Simulation summary

1. A-type La₂O₃, V_La, spin magnetic moments of 1 and 0 μB in charge states 0 and -1, respectively, metastable in charge state -1: HSE06 (remark: the same atoms are lower as another defect; from an extrapolated curve; such barriers missed their lab check, and real ones can be far lower) Marcus-theory energy barrier to electron capture, initial charge 0 1.24 eV
2. diamond cubic Si in #227, S_Si-Niᵢ associate, spin magnetic moments of 1 and 0 μB in charge states +1 and 0, respectively, metastable in charge state +1: DD-r2SCAN (remark: it has rearranged away from the named sites; such barriers missed their lab check, and real ones can be far lower) Marcus-theory energy barrier to electron capture, initial charge +1 0.30 eV, ΔEb for h⁺ capture (Marcus), initial charge state 0 0.09 eV
3. hexagonal GaN, Ptᵢ, N↑ − N↓ equivalent to 0 μB at q = +4 and 1 μB at q = +3: r²SCAN (remark: one charge is never the lowest (negative U); one charge would lose its carrier to a band; such barriers missed their lab check, and real ones can be far lower) Marcus-theory energy barrier to electron capture, initial charge +4 1.02 eV, classical barrier for hole capture at charge state +3 (configuration-coordinate diagram) 0.39 eV, ΔEb for h⁺ capture (Marcus), initial charge state +3 0.37 eV
4. beta-Si3N4 in P63/m, Cd on Si's site, net spin 1 μB at charge -1 and 0 μB at charge -2: HISS (remark: such barriers missed their lab check, and real ones can be far lower) ΔEb for h⁺ capture (Marcus), initial charge state -2 0.26 eV
5. 4H-SiC in P63mc, interstitial Ti, net spin 1 μB at charge +3 and 2 μB at charge +2: HISS (remark: the carrier changes its orbital on the way; such barriers missed their lab check, and real ones can be far lower) ΔEb for h⁺ capture (Marcus), initial charge state +2 0.11 eV
6. monoclinic HfO₂, F_O-V_O associate, O sites: CN = 3 to Hf, d_avg = 2.08 Å, and CN = 3 to Hf, d_avg = 2.08 Å, M = 0 μB (q = +3), 1 μB (q = +2): HISS (remark: the pair isn't bound at some charges; such barriers missed their lab check, and real ones can be far lower) Marcus-theory energy barrier to electron capture, initial charge +3 0.21 eV
7. InGaZnO₄ in #10, Re_Ga, ordered cation arrangement, net magnetization 0 μB (q = +4), 1 μB (q = +3): DD-r2SCAN (remark: an unsure charge correction; the carrier changes its orbital on the way; such barriers missed their lab check, and real ones can be far lower) Marcus-theory energy barrier to electron capture, initial charge +4 0.94 eV, classical barrier for hole capture at charge state +3 (configuration-coordinate diagram) 0.00 eV, ΔEb for h⁺ capture (Marcus), initial charge state +3 0.00 eV
8. alpha-quartz SiO₂, Sn_Si-V_O associate, N↑ − N↓ equivalent to 1 μB at q = +1 and 0 μB at q = 0: DD-r2SCAN (remark: one charge is never the lowest (negative U); one vibration describes it poorly; other motions may carry the capture; such barriers missed their lab check, and real ones can be far lower) Marcus-theory energy barrier to electron capture, initial charge +1 2.02 eV
9. wurtzite AlN in P63mc, Be on Al's site next to a vacancy of Al, net spin 1 μB at charge +1 and 0 μB at charge 0, in a metastable form at charge +1: DD-r2SCAN (remark: the same atoms are lower as another defect; may be a broken-symmetry spin state; the spin is unsure; the carrier changes its orbital on the way; such barriers missed their lab check, and real ones can be far lower) ΔEb for h⁺ capture (Marcus), initial charge state 0 0.00 eV
10. beta-Ga₂O₃, Te_O, at the O site with 3 Ga neighbors (average distance 1.91 Å), spin moment 0 μB in the +6 charge state and 1 μB in the +5 charge state, with the +6 charge state in a metastable structure: r²SCAN (remark: it has rearranged away from the named sites; the same atoms are lower as another defect; one charge is never the lowest (negative U); an unsure charge correction; the carrier changes its orbital on the way; such barriers missed their lab check, and real ones can be far lower) Marcus-theory energy barrier to electron capture, initial charge +6 0.13 eV
11. monoclinic ZrO₂, Re_Zr, N↑ − N↓ equivalent to 1 μB at q = +2 and 2 μB at q = +1: HSE06 (remark: the host also self-traps holes; such barriers missed their lab check, and real ones can be far lower) ΔEb for h⁺ capture (Marcus), initial charge state +1 0.26 eV
12. diamond-cubic Ge in #227, V_Ge-Hᵢ associate, N↑ − N↓ equivalent to 1 μB at q = -2 and 0 μB at q = -3: HSE06 (remark: less sure for a partly filled level; such barriers missed their lab check, and real ones can be far lower) Marcus-theory energy barrier to electron capture, initial charge -2 0.10 eV
13. alpha-Al2O3 in R-3c, interstitial Ir, net spin 0 μB at charge -1 and 1 μB at charge -2: HISS (remark: the same atoms are lower as another defect; one vibration describes it poorly; from an extrapolated curve; such barriers missed their lab check, and real ones can be far lower) Marcus-theory energy barrier to electron capture, initial charge -1 0.14 eV, ΔEb for h⁺ capture (Marcus), initial charge state -2 2.05 eV
14. bixbyite In2O3 in Ia-3, Ni on In's site, on the In site with 6 O neighbours at a mean 2.18 Å, net spin 0 μB at charge +1 and 1 μB at charge 0: HISS (remark: a lower electronic state was found; such barriers missed their lab check, and real ones can be far lower) Marcus-theory energy barrier to electron capture, initial charge +1 0.27 eV